Si(CH3)2(OH)–OSiH3 + OH⁻(aq) (Si–O cleavage, low-k SiCOH cluster model), 3 added explicit waters, c(etchant) = 1 mol/L, along the associative path
functional: LC-ωPBE-D3(BJ)/SMD//B3LYP-D4
remark: this method missed its lab check; the change with temperature is unreliable
per-bond log10 TST rate (rate in s⁻¹) for 1 M etchant at T = 80 °C: 1.3

Sn(OH)3–OSn(OH)3 + H3O⁺(aq) (Sn–O acid hydrolysis, SnO2 cluster model), no further explicit waters, etchant at 1 mol/L, hydrolysis
functional: r²SCAN-D4/SMD//B3LYP-D4
remark: this method missed its lab check; the change with temperature is unreliable; the metal has fewer neighbors than in many solids, so may react far more easily than its film; the metal may hold too few waters; with so few waters the separated reactants lie too high, so the etchant seems too reactive; ωB97M-V's barriers on metals are below measured ones; forms with a further bridge, which can be much lower, were left out
per-bond log10 TST rate (rate in s⁻¹) for 1 M etchant at T = 80 °C: 5.7
per-bond log10 TST rate (rate in s⁻¹) for 1 M etchant at T = 160 °C: 6.9

the aqueous cleavage of the Ge-Ge bond of GeH2(GeH3)-GeH3 (a cluster model of germanium) by HF2⁻ with NH4⁺, 3 further explicit waters, etchant at 1 mol/L, its parts already together, direct path with no adduct
functional: r²SCAN-D4/SMD//B3LYP-D4
remark: this method missed its lab check; the change with temperature is unreliable; ωB97M-V's barriers for Ge and SiGe are far above those from measured etch rates
log10 of the reaction rate per bond in 1/s from the Eyring equation at 80 °C with the preassociated etchant complex at 1 M: -10.8

Si(OH)2F-OSiH3 + 2 HF reaction (aqueous, Si-O cleavage, SiO2 cluster model), explicit solvation by 3 extra waters, 1 molar etchant in preassociated form, associative channel
functional: PBE0-D3(BJ)/SMD//B3LYP-D4
remark: this method missed its lab check; the change with temperature is unreliable
log10 of the reaction rate per bond in 1/s from the Eyring equation at 80 °C with the preassociated etchant complex at 1 M: 4.0

Si-O bond breaking by H2O, with assistance from HF, in the water-solvated Si(OH)2F-OSiH3 cluster model of SiO2, 3 added explicit waters, c(etchant) = 1 mol/L, along the associative path
functional: LC-ωPBE-D3(BJ)/SMD//B3LYP-D4
remark: this method missed its lab check; the change with temperature is unreliable
per-bond log10 TST rate (rate in s⁻¹) for 1 M etchant at T = 80 °C: 1.3

H3PO4-induced splitting of GeH2(OH)-SGeH3 (GeS2 model cluster) at its Ge–S bond under aqueous conditions, 1 M etchant, +3 explicit H2O, direct reaction, no adduct formed
functional: ωB97M-V/C-PCM//B3LYP-D4
remark: this method missed its lab check; the change with temperature is unreliable
per-bond log10 TST rate (rate in s⁻¹) for 1 M etchant at T = 80 °C: -1.0
per-bond log10 TST rate (rate in s⁻¹) for 1 M etchant at T = 160 °C: -0.3

aqueous cleavage of the Si-O bond of Si(OH)3-OH by HF with HCl, explicit solvation by 3 extra waters, 1 molar etchant in preassociated form, associative channel
functional: PBE0-D3(BJ)/SMD//B3LYP-D4
remark: this method missed its lab check; the change with temperature is unreliable
log10 of the reaction rate per bond in 1/s from the Eyring equation at 80 °C with the preassociated etchant complex at 1 M: 2.5

the aqueous cleavage of the Si-O bond of Si(OH)3-OAs(OH)2 (a cluster model of arsenic-doped oxide) by water (helped by H3PO4), 3 further explicit waters, etchant at 1 mol/L, associative path
functional: ωB97M-V/C-PCM//B3LYP-D4
remark: this method missed its lab check; the change with temperature is unreliable
per-bond log10 TST rate (rate in s⁻¹) for 1 M etchant at T = 80 °C: -1.1
per-bond log10 TST rate (rate in s⁻¹) for 1 M etchant at T = 160 °C: -0.5

aqueous cleavage of the Si-H bond of Si-H at a corner of a ten-atom cage cut from silicon and capped with H, as on a (111) face (a cluster model of silicon) by HF2⁻, 3 added explicit waters, c(etchant) = 1 mol/L, along the associative path
functional: PBE0-D3(BJ)/SMD//B3LYP-D4
remark: this method missed its lab check; the change with temperature is unreliable
per-bond log10 TST rate (rate in s⁻¹) for 1 M etchant at T = 80 °C: -6.4

cleavage of the Si–Si bond in the Si cluster model SiH2F-SiH3 by aqueous HF2⁻, 3 added explicit waters, c(etchant) = 1 mol/L, along the associative path
functional: ωB97M-V/C-PCM//B3LYP-D4
remark: this method missed its lab check; the change with temperature is unreliable
per-bond log10 TST rate (rate in s⁻¹) for 1 M etchant at T = 80 °C: 1.9

the aqueous cleavage of the Ti-N bond of Ti(OOH)(OH)2-NHTi(OH)3 (a cluster model of titanium nitride in peroxide) by water, 3 further explicit waters, in pure water, hydrolysis
functional: ωB97M-V/C-PCM//B3LYP-D4
remark: this method missed its lab check; the change with temperature is unreliable; the metal has fewer neighbors than in many solids, so may react far more easily than its film; the metal may hold too few waters; ωB97M-V's barriers on metals are below measured ones; forms with a further bridge, which can be much lower, were left out
log10 of the pseudo-first-order Eyring rate constant per bond in s⁻¹ at 80 °C in pure water: 10.4
log10 of the pseudo-first-order Eyring rate constant per bond in s⁻¹ at 160 °C in pure water: 9.9

breaking of the Ge-Si bond in a cluster model of SiGe, Ge(SiH3)3-SiH3, on reaction with OH⁻ in the aqueous phase, 1 M etchant, +3 explicit H2O, direct reaction, no adduct formed
functional: PBE0-D3(BJ)/SMD//B3LYP-D4
remark: this method missed its lab check; the change with temperature is unreliable; ωB97M-V's barriers for Ge and SiGe are far above those from measured etch rates
per-bond log10 TST rate (rate in s⁻¹) for 1 M etchant at T = 80 °C: -7.9

aqueous cleavage of the Ta-N bond of TaO(OH)2-NHTaO(OH)2 (a cluster model of the oxidised surface of a nitride of Ta) by HO2⁻ (keeping its O-O bond), with 3 extra explicit water molecules and 1 M etchant, route where the new group first attaches to the metal
functional: PBE0-D3(BJ)/SMD//B3LYP-D4
remark: this method missed its lab check; the change with temperature is unreliable; a lower path may exist; the metal has fewer neighbors than in many solids, so may react far more easily than its film; the metal may hold too few waters; ωB97M-V's barriers on metals are below measured ones; forms with a further bridge, which can be much lower, were left out
per-bond log10 TST rate (rate in s⁻¹) for 1 M etchant at T = 80 °C: 4.5

the aqueous cleavage of the Si-H bond of SiH(SiH3)2-H (a cluster model of silicon) by OH⁻ with N(CH3)4⁺, 3 further explicit waters, etchant at 1 mol/L, its parts already together, associative path
functional: r²SCAN-D4/SMD//B3LYP-D4
remark: this method missed its lab check; the change with temperature is unreliable; rough, as its top isn't a saddle
log10 of the reaction rate per bond in 1/s from the Eyring equation at 80 °C with the preassociated etchant complex at 1 M: 1.7

P–O scission by HF(aq) in PO(OH)2-OPO(OH)2 (PSG cluster model), 3 added explicit waters, c(etchant) = 1 mol/L, along the associative path
functional: LC-ωPBE-D3(BJ)/SMD//B3LYP-D4
remark: this method missed its lab check; the change with temperature is unreliable
per-bond log10 TST rate (rate in s⁻¹) for 1 M etchant at T = 80 °C: 0.3

Zr–N bond-breaking step in wet etching of surface-oxidized zirconium nitride by aqueous HF with H3O⁺ (Zr(OH)3-NH2 cluster), route starting with metal binding of the new group, in 1 M pre-associated etchant with 3 extra explicit solvent waters
functional: PBE0-D3(BJ)/SMD//B3LYP-D4
remark: this method missed its lab check; the change with temperature is unreliable; the metal has fewer neighbors than in many solids, so may react far more easily than its film; the metal may hold too few waters; ωB97M-V's barriers on metals are below measured ones
log10 of the reaction rate per bond in 1/s from the Eyring equation at 80 °C with the preassociated etchant complex at 1 M: 5.4

Ge–Ge bond cleavage in the SiGe cluster model Ge(GeH3)(SiH3)(OH)-GeH3 by F⁻ in aqueous solution, 1 M etchant, +3 explicit H2O, direct reaction, no adduct formed
functional: LC-ωPBE-D3(BJ)/SMD//B3LYP-D4
remark: this method missed its lab check; the change with temperature is unreliable; ωB97M-V's barriers for Ge and SiGe are far above those from measured etch rates
per-bond log10 TST rate (rate in s⁻¹) for 1 M etchant at T = 80 °C: -10.4

Si–O bond-breaking reaction of the OH⁻ anion with the titanium silicate cluster Si(OH)3-OTi(OH)3 in water, 3 added explicit waters, c(etchant) = 1 mol/L, along the associative path
functional: PBE0-D3(BJ)/SMD//B3LYP-D4
remark: this method missed its lab check; the change with temperature is unreliable; the metal has fewer neighbors than in many solids, so may react far more easily than its film; the metal may hold too few waters; forms with a further bridge, which can be much lower, were left out
per-bond log10 TST rate (rate in s⁻¹) for 1 M etchant at T = 80 °C: 1.0

cleavage of the Si–O bond by aqueous F⁻ in the Si(OH)3-OSiH3 cluster model of SiO2, 6 added explicit waters, c(etchant) = 1 mol/L, along the associative path
functional: r²SCAN-D4/SMD//B3LYP-D4
remark: this method missed its lab check; the change with temperature is unreliable
per-bond log10 TST rate (rate in s⁻¹) for 1 M etchant at T = 80 °C: 3.8

splitting of Si(CH3)(OH)2–OH (a cluster mimicking low-k organosilica) at the Si–O bond by F⁻ in water, 3 added explicit waters, c(etchant) = 1 mol/L, along the associative path
functional: ωB97M-V/C-PCM//B3LYP-D4
remark: this method missed its lab check; the change with temperature is unreliable
per-bond log10 TST rate (rate in s⁻¹) for 1 M etchant at T = 80 °C: 0.0

aqueous cleavage of the Si-O bond of Si(OH)2-O in the ring Si(OH)2O(Si(OH)2O) (a cluster model of strained SiO2) by HF2⁻, 3 added explicit waters, c(etchant) = 1 mol/L, along the associative path
functional: LC-ωPBE-D3(BJ)/SMD//B3LYP-D4
remark: this method missed its lab check; the change with temperature is unreliable
per-bond log10 TST rate (rate in s⁻¹) for 1 M etchant at T = 80 °C: 8.3

breaking of the In-O bond in a cluster model of In2O3, In(OH)2(H2O)-OIn(OH)2(H2O), on reaction with H2PO4⁻ in the aqueous phase, with 3 extra explicit water molecules and 1 M etchant, route where the new group first attaches to the metal
functional: ωB97M-V/C-PCM//B3LYP-D4
remark: this method missed its lab check; the change with temperature is unreliable; the metal has fewer neighbors than in many solids, so may react far more easily than its film; the metal may hold too few waters; ωB97M-V's barriers on metals are below measured ones; forms with a further bridge, which can be much lower, were left out
per-bond log10 TST rate (rate in s⁻¹) for 1 M etchant at T = 80 °C: 3.6
per-bond log10 TST rate (rate in s⁻¹) for 1 M etchant at T = 160 °C: 5.2

the aqueous cleavage of the Si-N bond of Si(NH2)2F-NHSiH3 (a cluster model of silicon nitride) by F⁻ with NH4⁺, 3 further explicit waters, etchant at 1 mol/L, its parts already together, associative path
functional: PBE0-D3(BJ)/SMD//B3LYP-D4
remark: this method missed its lab check; the change with temperature is unreliable; probably overstates the barrier, as another protonated group would leave first; ωB97M-V's Si-N barriers are far below those from measured etch rates
log10 of the reaction rate per bond in 1/s from the Eyring equation at 80 °C with the preassociated etchant complex at 1 M: 6.2

aqueous cleavage of the Ga-N bond of Ga(OH)2(H2O)-NHGa(OH)2(H2O) (a cluster model of GaN) by NH2OH (by its O), with 3 extra explicit water molecules and 1 M etchant, route where the new group first attaches to the metal
functional: LC-ωPBE-D3(BJ)/SMD//B3LYP-D4
remark: this method missed its lab check; the change with temperature is unreliable; the metal has fewer neighbors than in many solids, so may react far more easily than its film; the metal may hold too few waters; ωB97M-V's barriers on metals are below measured ones; forms with a further bridge, which can be much lower, were left out
per-bond log10 TST rate (rate in s⁻¹) for 1 M etchant at T = 80 °C: 2.9